Calculated properties

AlB2-type plutonium diboride (P6/mmm, No. 191), +2% [0001] uniaxial strain
functional: PET-OMat-S (machine-learned potential)
remark: not the ground state
energy relative to the unstrained cell: 2.754 meV/atom
uniaxial stress, positive in tension: 3.277 GPa

Co2Cr (Cmcm, No. 63), under biaxial strain of +2% in the (001) plane
functional: MEAM (force field)
energy relative to the unstrained cell: 7.818 meV/atom
mean in-plane stress, positive in tension: 6.015 GPa

InRhRuHf (P-43m, No. 215), +3% biaxial (111) strain at constant perpendicular cell length
functional: DFT-PBEsol
energy relative to the unstrained cell: 39.16 meV/atom
mean in-plane stress, positive in tension: 12.18 GPa

WZ indium phosphide, strained +0.75% in shear between [0001] and [1-100]
functional: SevenNet-l3i5 (machine-learned potential)
energy relative to the unstrained cell: 0.143 meV/atom
shear stress: 0.241 GPa

wurtzite zinc selenide (P6_3mc, No. 186), -3% [11-20] uniaxial strain
functional: PET-MAD-S 1.6 (machine-learned potential)
energy relative to the unstrained cell: 5.413 meV/atom
uniaxial stress, positive in tension: -2.535 GPa

Ni3Ir8 (C2/m, No. 12), -0.75% [001] uniaxial strain
functional: PET-OMat-S (machine-learned potential)
energy relative to the unstrained cell: 0.703 meV/atom
uniaxial stress, positive in tension: -2.228 GPa

RuLa2LiO6 (P2_1/c, No. 14), -2% [100] uniaxial strain
functional: PET-OMat-S+D3(BJ) (machine-learned potential)
energy relative to the unstrained cell: 1.912 meV/atom
uniaxial stress, positive in tension: -2.451 GPa

NbTa2ZrHfC5 (Imm2, No. 44), under biaxial strain of +1.5% in the (001) plane
functional: PET-OMAD-S (machine-learned potential)
energy relative to the unstrained cell: 8.092 meV/atom
mean in-plane stress, positive in tension: 7.445 GPa

Sn4PbS5 (R-3m, No. 166), +2.4% [0001] uniaxial strain
functional: DFT-r2SCAN
energy relative to the unstrained cell: 2.527 meV/atom
uniaxial stress, positive in tension: 1.406 GPa

Zn7Ru (Fm-3m, No. 225), uniaxially strained by +2% along [001], zero transverse strain
functional: DFT-PBEsol
remark: doubtful
energy relative to the unstrained cell: 2.770 meV/atom

bismuth niobate (Cmc2_1, No. 36), -1% [100] uniaxial strain
functional: PET-OMat-S (machine-learned potential)
energy relative to the unstrained cell: 1.118 meV/atom
uniaxial stress, positive in tension: -2.348 GPa

Nb8Au (I4/mmm), +2% biaxial strain in the (001) plane
functional: PET-OMAD-S (machine-learned potential)
energy relative to the unstrained cell: 6.899 meV/atom
mean in-plane stress, positive in tension: 3.148 GPa

lonsdaleite germanium, under biaxial strain of +1.5% in the (11-20) plane
functional: PET-OMAD-S (machine-learned potential)
energy relative to the unstrained cell: 4.121 meV/atom
mean in-plane stress, positive in tension: 1.915 GPa

ordered CdS0.6Se0.4 (Immm, No. 71), strained +0.75% in shear between [001] and [100]
functional: DFT-r2SCAN
energy relative to the unstrained cell: 0.152 meV/atom
shear stress: 0.299 GPa

Al8SiCN4S2 (Amm2, No. 38), -3% [100] uniaxial strain
functional: MACE-MPA-0 (machine-learned potential)
energy relative to the unstrained cell: 5.353 meV/atom
uniaxial stress, positive in tension: -4.040 GPa

Pb3MgSe4 (R-3m), +1.5% uniaxial strain along [1-100]
functional: PET-OMAD-S (machine-learned potential)
energy relative to the unstrained cell: 0.835 meV/atom
uniaxial stress, positive in tension: 0.672 GPa

D019 WCo3 (P63/mmc), +1.6% biaxial strain in the (10-10) plane, other dimensions held
functional: DFT-HSE06
remark: doubtful
energy relative to the unstrained cell: 3.585 meV/atom
mean in-plane stress, positive in tension: 0.583 GPa

CdRbSbCl6 (P312, No. 149), under biaxial strain of +1.2% in the (0001) plane
functional: DFT-PBEsol
energy relative to the unstrained cell: 0.775 meV/atom
mean in-plane stress, positive in tension: 0.345 GPa

KAlO2 (Pbca), -0.8% biaxial strain in the (001) plane
functional: DFT-r2SCAN
energy relative to the unstrained cell: 0.601 meV/atom
mean in-plane stress, positive in tension: -0.855 GPa

wurtzite InN (P63mc), +2.25% biaxial strain in the (0001) plane
functional: SCAN
energy relative to the unstrained cell: 10.35 meV/atom
mean in-plane stress, positive in tension: 5.202 GPa

Al2MnV (P4/mmm, No. 123), under biaxial strain of -3% in the (001) plane
functional: SevenNet-0 (machine-learned potential)
energy relative to the unstrained cell: 10.60 meV/atom
mean in-plane stress, positive in tension: -4.407 GPa

ordered Hg0.5Zn0.5S0.5Se0.5 (R3m, No. 160), +3% biaxial (0001) strain at constant perpendicular cell length
functional: DFT-PBEsol
energy relative to the unstrained cell: 15.28 meV/atom
mean in-plane stress, positive in tension: 3.337 GPa

MgAu4Ca5 (P4/mmm, No. 123), +1.2% [001] uniaxial strain
functional: SevenNet-0 (machine-learned potential)
energy relative to the unstrained cell: 0.276 meV/atom
uniaxial stress, positive in tension: 0.289 GPa

Li4OBr2 (I4/mmm), -1% biaxial strain in the (110) plane
functional: DFT-r2SCAN
remark: doubtful: the differences between the cells may be largely numerical noise or rounding
energy relative to the unstrained cell: 1.335 meV/atom